formula	space group	system	method	remark	result
gas-phase reaction Sb(NMe2)3 → Sb(NMe2)2 + NMe2	-	-	a collision-limit estimate on CCSD(T)//PBE0-D3(BJ)	not checked against measurements	log10 k∞ (s⁻¹), upper bound, 200 °C -5.7; log10 k∞ (s⁻¹), upper bound, 300 °C -1.2; log10 k∞ (s⁻¹), upper bound, 400 °C 2.0
interstitial N at the Σ7 (321)[-111] symmetric tilt grain boundary in CsCl-type RuAl	-	A = 1.00 nm² per solute	RPBE	not checked against measurements	Rice-Wang strengthening energy per solute atom (positive = strengthening, negative = embrittling), solute in its most stable site on either fracture surface -0.95 eV
copper	Fm-3m, #225	Ti_Cu at the unstable stacking fault along the 1/6[11-2] slip path on (111)	DFT (r2SCAN)	-	Q_Bader(Ti), site nearest the fault plane 1.39 e; nearest-neighbor distance of Ti on the site nearest the fault plane 2.519 angstrom; QTAIM charge of Ti at a site remote from the fault 1.39 e; shortest bond length of Ti in the bulk-like region away from the fault 2.564 angstrom; ΔV_rel at a site remote from the fault plane 5.2 Å³
amorphous In2O3	-	O atom (bonded to 4 In; 3.43 Å from the defect) at an O vacancy holding one H (charge -1; as H on metal; the missing O was bonded to 3 In; nearest metals In at 1.8 Å, In at 1.9 Å, In at 2.2 Å, In at 3.5 Å and In at 3.5 Å)	HSE06 on r2SCAN geometries	such values missed their lab check; a learned potential made the glass; it may ionize in a larger cell; metals trap two of the electrons, and in HSE06 such forms are almost never as stable as charge +1	¹⁷O quadrupolar coupling constant C_Q 2.07 MHz
clean platinum (111) surface	-	reaction EtOH → OEt* + H* (by O-H scission; EtOH = ethanol), 1.07 nm² surface unit cell	RPBE//r2SCAN+rVV10	r2SCAN+rVV10 missed its lab check on barriers; its electronic state is in doubt	ETS − EIS, with the adsorbed state as initial state (IS) 0.95 eV; energy of the transition state with respect to the separated reactants 1.13 eV
gas-phase DEA reaction SiOBr2 + e⁻ → SiOBr + Br⁻	-	-	r2SCAN-D4//ωB97X-D3(BJ)	not checked against measurements	minimum energy thermochemically required for the reaction at 0 K 0.18 eV
amorphous In-Ga-Zn oxide (In:Ga:Zn = 1:3:2)	-	O atom (bonded to 2 Ga and 1 Zn; 3.81 Å from the defect) (the higher in coupling of 2 such) at an O vacancy holding one H (charge -1; as H on metal; the missing O was bonded to 3 Ga; nearest metals Ga at 1.4 Å, In at 2.1 Å, Zn at 2.4 Å, Ga at 3.3 Å and Ga at 3.4 Å)	LAK on r2SCAN geometries	such values missed their lab check; a learned potential made the glass; metals trap two of the electrons, and in HSE06 such forms are almost never as stable as charge +1	¹⁷O quadrupolar coupling constant C_Q 5.00 MHz
GaN in the flat-layer P6_3/mmc-type hexagonal structure (planarity imposed), with Zn on 12.5% and Ti on 12.5% of cation sites	-	stress-free, Ga36Zn6Ti6N48 SQS supercell, one configuration	DFT (LDA)	not checked against measurements	ΔE relative to wurtzite 320.9 meV per formula unit
clean (100) surface of tungsten	-	one impact of a neutral 8 eV He atom, incident along the normal, on a line that passes 0.35 Å from W 1.5 Å below the top and 1.87 Å from W 3.1 Å below the top, slab at 0 K, at the moment of the greatest force on the projectile	r2SCAN+rVV10 on r2SCAN geometries	not checked against measurements; one trajectory, not a mean	potential energy relative to the slab at rest and the projectile at infinity 7.09 eV
GaN (wurtzite), B content 16.7% of cation sites	-	(0001)-oriented film at +1% biaxial strain, single Ga40B8N48 special quasirandom structure	r2SCAN+rVV10	-	density 5.900 g/cc; effective polar phonon frequency normal to the c axis 541 cm⁻¹; ω_eff,∥ of the polar phonons (∥ c) 448 cm⁻¹
OH-covered wurtzite ZnO(10-10) with 3.0 terminal OH nm⁻², 3.0 bridging OH nm⁻² and 3.0 H2O nm⁻²	-	band of the bend of OH bonded to Zn (mixed with the torsion of OH2 bonded to Zn; 4 modes per cell), 1.3 nm² supercell	DFT (PBEsol)	such values missed their lab check in r2SCAN+rVV10	harmonic freq. (intensity-weighted avg.) 710 cm⁻¹
the aqueous cleavage of the B-N bond of B(OH)2-NHBH2 (a cluster model of boron nitride) by F⁻	-	3 further explicit waters, etchant at 1 mol/L, associative path	ωB97M-V/SMD//B3LYP-D4	this method missed its lab check	Gibbs energy of activation at 25 °C taken as the largest increase from the reactants or any preceding minimum 114.4 kJ/mol; decadic logarithm of the Eyring–Polanyi rate per bond in s⁻¹ at 25 °C with etchant at 1 mol dm⁻³ -7.2; per-bond log_10(k_TST/L mol⁻¹ s⁻¹) at 25 °C in the dilute limit -7.2